| Formula | Space group | Case | expt. | Theory | Remark | Result |
|---|---|---|---|---|---|---|
| LiBaRuF6 | P21/c | - | - | r2SCAN meta-GGA | the magnetic order is undecided | total magnetic moment per atom 0.1 μB/atom |
| orthorhombic W$_4$Zn$_3$ | Fmmm | - | - | r2SCAN meta-GGA | - | total magnetic moment per atom 0.0 μB/atom |
| ScIrS3 | Pnma | - | - | r²SCAN+rVV10 | - | total magnetic moment per atom 0.0 μB/atom |
| δ-dinickel silicide | - | - | bulk modulus = 147 GPa (orthorhombic Pbnm, x-ray diffraction) | r2SCAN meta-GGA | - | bulk elastic modulus 215 GPa |
| NiGaTe2 | R-3m | - | - | r²SCAN+rVV10 | - | average volume per atom 23 Å³ per atom |
| CaCu5-type lanthanum pentanickel | - | - | density = 8.3 g/cm³ | r2SCAN meta-GGA | - | density ρ 8.56 g/cm³; energy above the lowest-energy combination of other phases -33 meV atom⁻¹; energy of cohesion 4.77 eV/atom; total density of states (TDOS) at E$_F$ 0.70 per eV per atom |
| tetragonal potassium tetrafluoroargentate(III) | I4/mcm | - | - | r2SCAN meta-GGA | - | E$_f$ -1.9 eV/atom |
| cubic W$_3$Mo$_3$Co$_4$Be$_2$C$_2$ | F$\bar{4}$3m | - | - | r2SCAN meta-GGA | - | total magnetic moment per atom 0.0 μB/atom |
| trigonal Y$_2$CuFeO$_5$ | P31m | - | - | r²SCAN+U | - | spin-spiral energy gain over the lowest collinear state 0.0 meV per magnetic atom; departure from collinearity between the closest mutually rotated neighbouring moments in the spiral 0.00 °; magnitude of the spin-spiral wave vector q 0 ° per nm |
| orthorhombic molybdenum triselenide | Immm | - | - | r²SCAN+rVV10 | - | total magnetic moment per atom 0.0 μB/atom |
| orthorhombic BPN$_2$ | Pmn2$_1$ | - | - | HSE06 hybrid DFT | - | calculated electronic band gap 2.5 eV |
| orthorhombic Fe$_2$SiN$_3$ | Cmc2$_1$ | - | - | r2SCAN meta-GGA | - | total magnetic moment per atom 0.0 μB/atom |
| orthorhombic Ba$_3$O$_2$(O$_2$) | Pnnm | - | - | r2SCAN meta-GGA | - | total magnetic moment per atom 0.0 μB/atom |
| monoclinic FeScAlVN$_4$ | Cm | - | - | r2SCAN meta-GGA | - | average volume per atom 10 Å³ per atom |
| monoclinic Cu$_5$I$_2$O$_{12}$ | C2/m | - | - | r²SCAN+U | the magnetic order is undecided | total magnetic moment per atom 0.0 μB/atom |
| monoclinic VMo$_2$O$_5$ | Cc | - | - | r²SCAN+U | - | bulk elastic modulus 196 GPa |
| orthorhombic ZrVO$_3$ | Pna2$_1$ | - | - | r²SCAN+U | - | largest atomic magnetic moment 2.11 Bohr magnetons; μ$_{0M}$ 0.00 T; energy gain of the FM state over the most stable alternative spin configuration -24 meV per magnetic atom |
| orthorhombic YCu$_3$Ge$_2$ | Pmmn | - | - | r2SCAN meta-GGA | - | E$_f$ -0.4 eV/atom |
| rhombohedral CoPd$_3$S | R$\bar{3}$c | - | - | r2SCAN meta-GGA | - | calculated electronic band gap 0.0 eV |
| epsilon-NbN | P63/mmc | - | NbN (phase not stated): cohesive energy = 347 kcal/mol; NbN (δ, cubic, Fm-3m): density = 8.3 g/cm³ | r2SCAN meta-GGA | - | density ρ 8.17 g/cm³; energy above the lowest-energy combination of other phases 246 meV atom⁻¹; energy of cohesion 6.70 eV/atom; total density of states (TDOS) at E$_F$ 0.65 per eV per atom |
| Gd3Ga5O12 | Ia-3d | - | band gap = 5.7 eV (garnet, 298 K) | r2SCAN meta-GGA | - | calculated electronic band gap 4.0 eV |
| rhombohedral ScCo$_2$Pt | R$\bar{3}$m | - | - | r2SCAN meta-GGA | - | calculated electronic band gap 0.0 eV |
| monoclinic (SCl$_3$)(ICl$_4$) | P2$_1$/c | - | - | HSE06+D3 | - | calculated direct gap E$_g$^dir 3.04 eV; density ρ 2.72 g/cm³; energy above the lowest-energy combination of other phases -25 meV atom⁻¹ |
| monoclinic copper oxysulfate | C2/c | transition: Néel | - | HSE06 fit to orders, Monte Carlo | - | Néel point from a fit to magnetic orders with the HSE06 hybrid functional 38 K |
| trigonal Mo$_3$O$_4$F$_4$ | P3m1 | - | - | r²SCAN+rVV10 | - | density ρ 5.03 g/cm³; energy above the lowest-energy combination of other phases 67 meV atom⁻¹; energy of cohesion 5.33 eV/atom |
| (210)-oriented cubic TiFeIrSi surface | F$\bar{4}$3m | - | - | r2SCAN meta-GGA | - | electron work function 4.2 eV |
| cubic AlNbMoO$_7$ | P2$_1$3 | spin polarisation off | - | r²SCAN+rVV10 | - | E$_f$ -2.7 eV/atom |
| orthorhombic AlGe$_4$ | Pmma | - | - | r2SCAN meta-GGA | - | density ρ 4.90 g/cm³; energy above the lowest-energy combination of other phases 18 meV atom⁻¹; energy of cohesion 3.80 eV/atom; total density of states (TDOS) at E$_F$ 0.10 per eV per atom |
| rhombohedral AlCr$_4$O$_{12}$ | R3c | - | - | r²SCAN+U | - | largest atomic magnetic moment 2.26 Bohr magnetons; μ$_{0M}$ 0.00 T; energy gain of the FM state over the most stable alternative spin configuration -18 meV per magnetic atom |
| RbAuBr3 | C2/m | - | - | r²SCAN+rVV10 | - | density ρ 5.35 g/cm³; energy above the lowest-energy combination of other phases -6 meV atom⁻¹; energy of cohesion 2.78 eV/atom |
| BiFeO3 | Pm | - | - | HSE06 hybrid DFT | - | E$_f$ -1.4 eV/atom |
| Sc2IrPt4AlB2 | P4/mbm | - | - | r2SCAN meta-GGA | - | bulk elastic modulus 220 GPa |